Calculated properties

| crystal | space group | case | theory | remark | surface energy [J/m2] |
|---|---|---|---|---|---|
| Tl2HgSnSe4 | I-42m | (100) surface | r2SCAN+rVV10 | - | 0.32 |
| (110) Nd2Rh4In3 surface | C2/m, no. 12 | - | r2SCAN | perhaps lowered by a distortion | 1.02 |
| (110) Nb48BeSi15 surface | P1, no. 1 | - | r2SCAN | - | 2.21 |
| (110) HgBiSb surface | C2/m, no. 12 | - | r2SCAN+rVV10 | - | 0.37 |
| (101) PbLu2O2 surface | I4/mmm, no. 139 | - | r2SCAN | - | 0.94 |
| (11-2) CdAu2GeTeSe3 surface | Cm, no. 8 | - | r2SCAN+rVV10 | perhaps lowered by a distortion | 0.31 |
| Zn5In2S8 | I-4m2 | (112) surface | r2SCAN | - | 0.48 |
| (10-10) ordered Hf0.5Zr0.5 surface | P-6m2, no. 187 | - | r2SCAN | - | 1.95 |
| (100) rock-salt lead polonide surface | - | - | r2SCAN | - | 0.21 |
| (010) Ba2Sc2O5 surface | Pbam, no. 55 | - | r2SCAN | - | 0.78 |
| (211) La3MgN surface | Pm-3m, no. 221 | - | r2SCAN+rVV10 | - | 1.04 |
| (331) half-Heusler magnesium silver antimonide surface | - | - | r2SCAN | perhaps lowered by a distortion | 0.74 |
| (101) ordered PbZr0.625Ti0.375O3 surface | Pm, no. 6 | - | r2SCAN | - | 1.04 |
| (011) Mn3Fe9Co surface | P1, no. 1 | - | r2SCAN | - | 2.48 |
| (111) Sc2SiP surface | Cmcm, no. 63 | - | r2SCAN+rVV10 | - | 1.18 |
| (201) Zr3Si surface | P42/n, no. 86 | - | r2SCAN | - | 1.97 |
| (111) Mg4Al6O12S surface | I-43m, no. 217 | - | r2SCAN | may be polar | 1.75 |
| (100) Tl2CdSnTe4 surface | I-42m, no. 121 | - | r2SCAN+rVV10 | - | 0.31 |
| (100) LiIrIn2 surface | Fm-3m, no. 225 | - | r2SCAN | - | 1.06 |
| (111) LiCu surface | Fd-3m, no. 227 | - | r2SCAN | - | 0.73 |
| (100) ordered Tl3Mg0.125Hg0.875Br5 surface | I-4m2, no. 119 | - | r2SCAN | perhaps lowered by a distortion | 0.13 |
| TiBi2 | I4/mcm | (101) surface | r2SCAN | - | 0.71 |
| Tl3TaSe4 (thallium tantalum selenide) | I-43m, no. 217 | (100) slab | r2SCAN+rVV10 | - | 0.30 |
| (110) BiPdS surface | P213, no. 198 | - | RPBE | - | 0.44 |